Simulation summary

formula  space group  system  theory  remark  ²⁹Si principal hyperfine coupling constant (smallest in magnitude) [MHz]  ²⁹Si principal hyperfine coupling constant (intermediate in magnitude) [MHz]  ²⁹Si principal hyperfine coupling constant of largest magnitude [MHz]
diamond cubic Si  Fd-3m  Bi on Si's site next to S on Si's site, charge 0, spin 1/2, about Cs symmetry, nucleus: Si with 1 S at 2.30 Å and 3 Si at 2.33 to 2.36 Å, 4.0 Å from the atom with the most spin  HSE06  probably depends on the cell's size; the isotropic part lacks core polarization  -9.33  -9.71  -34.1